Simulation summary

Q: What does RPBE give for H at the asymmetric 70° grain boundary (10 -6 -4 1)/(8 -6 -2 -9) in hcp Ru (lowest arrangement found, 3.97 solute atoms per nm²) (remark: not checked against measurements)?
A: The segregation energy from its most stable site in bulk Ru (negative if bound) (mean per solute atom) is -0.33 eV.